Simulation summary

Re on Zr's site in Zr in P63/mmc was studied in r2SCAN, where its Re site moment, m(Re) equals 0 Bohr magnetons, its relaxation volume ΔV_rel equals -12.1 Å3 and its shortest Re-Zr interatomic distance equals 2.81 Å.

One CO molecule in GeSe₂ (amorphous) (one amorphous cell, at the diffusion path's bottleneck, nearest atom 2.44 Å from its center in the gas-free matrix, minimum penetrant–matrix distance O–Se 2.87 Å) was studied in PBE0-D3(BJ) on r²SCAN+rVV10 geometries (remark: not checked against measurements; a learned potential made the glass; what the saddle joins is unconfirmed; the top is approximate, as no saddle converged), where its overall permeation barrier along the optimal minimum-energy path (MEP) through the glass, referenced to the isolated gas species equals 0.32 eV and its E_a for diffusion (highest transition state on the easiest route through the glass vs. the most stable site) equals 0.61 eV.

Within HISS, a Si dangling bond (backed by three Si) with added Br near the interface of SiO2 on Si0.75Ge0.25(001) strained to Si (depth in Si₀.₇₅Ge₀.₂₅ = 0.8 Å, relative to interface 2) (remark: one site in one model; shallow levels aren't counted; a lower structure may be missing) is found to have a stable charge state for E_F from E_V to E_C in Si₀.₇₅Ge₀.₂₅ of 0.00 e.

the gas-phase ligand exchange Ni(dmap)2 + AlH3 → NiH(dmap) + AlH2(dmap) (dmap: 1-dimethylamino-2-propoxide) was studied in ωB97X-D3(BJ) (remark: spin-contaminated), where its entropy of activation at 298 K and 1 bar (singlet pathway, from separated reactants) equals -162.0 J/(mol K) and its zero-point energy correction to the activation enthalpy from separated reactants (singlet pathway) equals 9.5 kJ/mol.

A Sn-for-Zr substitution (Sn_Zr) in m-zirconia (charge -1, spin 1/2, about C1 symmetry, nucleus: Zr with 7 O at 2.07 to 2.27 Å, 3.52 Å from the atom with the most spin) was studied in HSE06 (remark: this charge is never the stable one), where its quadrupolar coupling constant of ⁹¹Zr equals -20.9 MHz, its electric field gradient asymmetry parameter equals 0.54, its Voronoi atomic spin population ρ equals 0.013 electrons, its N_s↑ − N_s↓ in the atom's PAW sphere equals 0.001 electrons and its d contribution to the site's PAW-sphere spin magnetisation equals 0.010 electrons.

Within r2SCAN, an O atom (bonded to 2 In and 2 Zn; 2.81 Å from the defect) at an O vacancy holding one H (charge +1; as H on metal; the missing O was bonded to 2 In and 2 Zn; nearest metals Zn at 1.9 Å, In at 2.0 Å, Zn at 2.3 Å, In at 2.4 Å and Zn at 3.3 Å) in amorphous In-Zn oxide (In:Zn = 1:2) (remark: not checked against measurements; a learned potential made the glass; without the cell's charged background, about 0.2 eV higher per unit of positive charge; with the core hole its sign may differ) is found to have an initial-state contribution to the O 1s binding energy shift from the average over O atoms in the defect-free film of 0.03 eV and an initial-state ΔBE(O 1s) vs. the same atom without the defect of -0.11 eV.

An oxygen–silicon divacancy (V_O–V_Si) in sinoite (disilicon dinitride oxide) (global-minimum configuration found for each charge state) was studied in HSE06 (remark: the spin is unsure; the supercell may bias an open shell's anisotropy; not checked against measurements), where its strain derivative of the formation energy in charge state 0 under tensile biaxial strain in the (001) plane equals -21 meV/% and its dE_f/dε (uniaxial stress ∥ [100], tensile ε > 0, q = 0) equals 13 meV/%.

A Zn atom (bonded to 3 O; to 4 O without the defect; 1.89 Å from the defect) at an O vacancy (charge 0; the missing O was bonded to 3 In and 1 Zn; nearest metals Zn at 1.9 Å, In at 1.9 Å, In at 2.1 Å, In at 2.3 Å and Ga at 3.3 Å) in non-crystalline In–Ga–Zn oxide with [In]:[Ga]:[Zn] = 2:1:3 was studied in r2SCAN (remark: not checked against measurements; a learned potential made the glass; with the core hole its sign may differ), where its initial-state contribution to the Zn 1s binding energy shift from the average over Zn atoms in the defect-free film equals 0.77 eV and its initial-state ΔBE(Zn 1s) vs. the same atom without the defect equals 0.79 eV.